First-principles data

We ran r2SCAN on HSE06 geometries on Ga on Al's site next to interstitial N in wurtzite AlN (P63mc) (charge +1, spin 1, about Cs symmetry) and found that its net spin on all the Al atoms is 0.12 electrons, its net spin on all the Ga atoms is 0.03 electrons and its net spin on all the N atoms is 1.85 electrons. When V_Al–Y_Al in α-Al2O3 (R-3c, rhombohedral) (q = 0, S = 1/2, approximately C1 symmetry) is calculated with DD-PBE0 on HSE06 geometries (remark: a lower, rearranged state exists), the net spin on all the Al atoms is -0.02 electrons, the net spin on all the O atoms is 1.02 electrons and the net spin on all the Y atoms is 0.00 electrons.